Simulation summary

Task: estimate the HSE06 on r2SCAN geometries result for an O atom (bonded to 1 In, 1 Ga and 1 Zn at 1.83 to 2.10 Å) (the lower in coupling of 2 such) in amorphous In-Ga-Zn-O (In:Ga:Zn = 4:2:3) (non-defective cell, melt-quench realization 6) (remark: such values missed their lab check; a learned potential made the glass).
Answer: oxygen-17 quadrupolar coupling C_Q 4.50 MHz

Task: estimate the DFT (PBEsol) result for wurtzite GaN with Hf on 12.5% of the cation sites and compensating vacancies on 4.17% of the cation sites (stress-free, one quasi-random Ga40Hf6N48 cell) (remark: not checked against measurements).
Answer: electromechanical coupling factor kt² 4.1 %

Q: What does r2SCAN+rVV10 give for an adsorbed molybdenum cluster of 6 atoms on single-layer MoS2 (adsorbed without reacting with the surface) (remark: this method missed its lab check)?
A: The energy of the heaped or upright form less the flat-lying form is -2.48 eV.

Q: What does ωB97M-V//ωB97X-D3(BJ) give for the ionizing electron collision that splits a free PS molecule to give S + P⁺ + 2e (remark: not checked against measurements)?
A: The thermochemical threshold at 0 K is 14.86 eV.

Q: What does DFT (r2SCAN) give for an O atom (neighbours Ga at 1.86 Å (which has 4 O), Zn at 2.00 Å (5 O), Zn at 2.09 Å (4 O), In at 2.11 Å (5 O); 3.54 Å from the defect) at interstitial H (charge -1; as H on metal; nearest metals Zn at 1.8 Å, In at 1.9 Å, Zn at 2.5 Å, In at 3.4 Å and Zn at 3.5 Å) in amorphous InGaZnO4 (cooled at 3 K/ps) (remark: not checked against measurements; a learned potential made the glass; usually not the lowest form at this charge; includes a lasting rearrangement of the glass; without the cell's charged background, about 0.2 eV higher per unit of positive charge; with the core hole its sign may differ)?
A: The initial-state ΔBE(O 1s) vs. the O mean in the defect-free film is 0.64 eV and the defect-induced initial-state shift in the O 1s binding energy of the same atom is 0.53 eV.

Task: estimate the rev-vdW-DF2 result for O2 on P's site in free-standing monolayer phosphorene.
Answer: stable defect charge q (E_F = midgap) 0.00 e

Q: What does HISS give for oxygen vacancy near the SiO2/Si(001) interface (5.9 Å into the amorphous SiO2 from interface 1, total charge 0, reaction: Si-Si + HF → Si-F + H-Si) (remark: one path at one site in one model; not checked against measurements)?
A: The E_IS relative to neutral site + HF(g) is 0.86 eV, the transition-state energy relative to the isolated neutral site and gas-phase HF is 1.73 eV and the energy change from the isolated neutral site and gaseous HF to the final state is -1.21 eV.

Task: estimate the harmonic transition-state theory on RPBE//rev-vdW-DF2 result for the bond scission of adsorbed NH2 that gives NH* and H* on molybdenum (111).
Answer: log₁₀ of the forward rate constant k_f (s⁻¹) at 200 °C 2.8, log₁₀ of the forward rate constant k_f (s⁻¹) at 300 °C 4.5, log₁₀ of the forward rate constant k_f (s⁻¹) at 400 °C 5.8 and log10 k_b (s⁻¹ per site, unit coverages) at 300 °C 3.2